DFT results

[r²SCAN+D3(BJ)] Sn3ZrSSe7 (space group P1, no. 1), neutral tin self-interstitial, 24-atom host supercell: computed HOMO-LUMO gap = 0.000 eV
[PBEsol] Sn2BaO3 (space group Pnna, no. 52), neutral missing tin atom, 24-atom host supercell: computed HOMO-LUMO gap = 0.000 eV
[PBEsol] Pb8S6SeTe (space group P2/m, no. 10), bismuth substituting for lead (site 3 of 4), site fraction 1/16: computed HOMO-LUMO gap = 0.000 eV
[DD-RSH-CAM] Al2MgSe4 (space group I-4, no. 82), arsenic substituting for selenium, site fraction 1/20: computed HOMO-LUMO gap = 2.468 eV, net magnetic moment of the simulation cell (spin only) = 1 Bohr magnetons, maximum local spin moment = 0.428 Bohr magnetons
[optB88-vdW] B1 cadmium selenide, bromine substituting for selenium, site fraction 1/16: computed HOMO-LUMO gap = 0.000 eV
[HSE06] ZrPdGe (space group Pnma), Ti substituting for Zr, 12.5% Ti: computed HOMO-LUMO gap = 0.000 eV
[PBEsol] Mg2SiO4 (magnesium orthosilicate) (space group Cmc21, no. 36), molybdenum substituting for silicon, site fraction 1/6: computed HOMO-LUMO gap = 0.121 eV
[HSE06] Al3In2P2As3 (space group Cm, no. 8), neutral aluminum-on-phosphorus antisite (next to 4 Al), 30-atom host supercell: computed HOMO-LUMO gap = 0.000 eV